First-principles data

iridium beryllium silicide IrBeSi (space group F-43m, No. 216)
functional: PBEsol
net magnetic moment μ: 0.00 Bohr magnetons per atom

AgI2S2Sr2 (space group I4/mmm, No. 139)
functional: r²SCAN+rVV10
net magnetic moment μ: 0.00 Bohr magnetons per atom

Th5SiSb3 (space group Cm)
functional: r²SCAN+rVV10
net magnetic moment μ: 0.00 Bohr magnetons per atom

GeS4Sn2 (space group Cc, No. 9)
functional: r2SCAN
net magnetic moment μ: 0.00 Bohr magnetons per atom

strontium actinium aluminum oxide SrAcAlO4 (space group I4mm, No. 107)
functional: PBEsol
net magnetic moment μ: 0.00 Bohr magnetons per atom

PrMgPdZn3 (space group Amm2)
functional: r2SCAN
remark: 4f moments left out
net magnetic moment μ: 0.00 Bohr magnetons per atom

Bi2ClInSe4 (space group C2/m, No. 12)
functional: r²SCAN+rVV10
net magnetic moment μ: 0.00 Bohr magnetons per atom

barium platinum selenide BaPtSe6 (space group R-3, No. 148)
functional: r²SCAN+rVV10
net magnetic moment μ: 0.00 Bohr magnetons per atom

lead nickelate (space group R3c, No. 161)
functional: r²SCAN+U
net magnetic moment μ: 0.00 Bohr magnetons per atom

Sr-La-Ni compound Sr2LaNi (space group P-3m1, No. 164)
functional: r2SCAN
net magnetic moment μ: 0.16 Bohr magnetons per atom

zinc indium iodide ZnIn2I4 (space group P21, No. 4)
functional: r²SCAN+rVV10
net magnetic moment μ: 0.00 Bohr magnetons per atom

B2CY (space group R-3m, No. 166)
functional: r2SCAN
net magnetic moment μ: 0.00 Bohr magnetons per atom

Ca-Ag compound CaAg2 (space group I4/mmm, No. 139)
functional: r2SCAN
net magnetic moment μ: 0.00 Bohr magnetons per atom

Mg-Ga-Sn compound Mg5Ga2Sn (space group P4/mmm, No. 123)
functional: r2SCAN
net magnetic moment μ: 0.00 Bohr magnetons per atom

LiI3·2H2O (space group P1, No. 1)
functional: r²SCAN+rVV10
net magnetic moment μ: 0.00 Bohr magnetons per atom

ytterbium thioaluminate (space group Cccm, No. 66)
functional: r2SCAN
net magnetic moment μ: 0.00 Bohr magnetons per atom

cesium hexabromobismuthate(III) (space group P42/m, No. 84)
functional: r2SCAN
net magnetic moment μ: 0.00 Bohr magnetons per atom

antiperovskite Ca3OSn
functional: r²SCAN+rVV10
net magnetic moment μ: 0.00 Bohr magnetons per atom

Cu2MgSiTe4 (space group P-42m, No. 111)
functional: r²SCAN+rVV10
net magnetic moment μ: 0.00 Bohr magnetons per atom

Rb3AsO4 (space group Pnma)
functional: r²SCAN+rVV10
net magnetic moment μ: 0.00 Bohr magnetons per atom

Ni2PtGe (space group I4/mcm)
functional: PBE
net magnetic moment μ: 0.00 Bohr magnetons per atom

Ca-Mg-Cd compound Ca2Mg4Cd5 (space group Ibam, No. 72)
functional: PBEsol
net magnetic moment μ: 0.00 Bohr magnetons per atom

Ca4ICl3F4 (space group P4mm)
functional: vdW-DF3-opt2
net magnetic moment μ: 0.00 Bohr magnetons per atom

Sc-Ni-Pt compound Sc2NiPt (space group Fm-3m, No. 225)
functional: r2SCAN
net magnetic moment μ: 0.00 Bohr magnetons per atom